{"compound": "MgAl₂Se₄", "space_group": "P-42m", "method": "rSCAN", "remark": "doubtful: it includes the strain energy of another functional's geometry", "formation energy per atom [eV per atom]": -1.16}
{"compound": "Mg₃Y₄Al", "space_group": "P4/mmm", "method": "DFT (PBEsol)", "average DOS within approximately ±0.2 eV of the Fermi level [states/eV per atom]": 0.959, "G_Hill [GPa]": 26.74, "isotropic Young's modulus in the Voigt–Reuss–Hill (VRH) scheme [GPa]": 67.82, "C11 [GPa]": 65.87, "C12 [GPa]": 37.02, "C13 [GPa]": 43.09}
{"compound": "In3GaAl2Sb6", "space_group": "Pmm2", "method": "DFT (r2SCAN)", "cell volume per atom [Å³/atom]": 32.1}
{"compound": "Cu₂GeS₃", "space_group": "Imm2", "method": "r²SCAN+rVV10", "average DOS within approximately ±0.2 eV of the Fermi level [states/eV per atom]": 0.059}
{"compound": "VTe₂", "space_group": "P-3m1", "system": "[1-100]–[0001] shear strain: +3.6%", "method": "mBEEF", "remark": "doubtful: the cells may be in different spin or electronic states, so their differences needn't come from the stated change", "average DOS within approximately ±0.2 eV of the Fermi level [states/eV per atom]": 0.648, "average band velocity magnitude at EF [10⁵ m/s]": 2.833, "spin polarization around the Fermi energy [%]": 63.38, "largest on-site spin moment [μ_B]": 1.826}
{"compound": "Zr3Mg2", "space_group": "R-3m", "method": "DFT (PBEsol)", "lowest Γ-point phonon frequency excluding acoustic modes (imaginary reported as negative) [1/cm]": 91.23}
{"compound": "YTiPdCu", "space_group": "F-43m", "method": "SevenNet-0 (machine-learned potential)", "remark": "doubtful: the cell is unstable against strain in DFT", "longitudinal acoustic velocity (polycrystalline average) [km/s]": 3.957, "transverse wave speed cT in a polycrystalline solid [km/s]": 1.245, "elastic-constant Debye temperature TD [K]": 159.8}
{"compound": "Ti₅Ir", "space_group": "Cmmm", "method": "DFT (r2SCAN)", "remark": "without LO-TO splitting", "highest phonon wavenumber at q = 0 (without LO–TO splitting) [1/cm]": 278}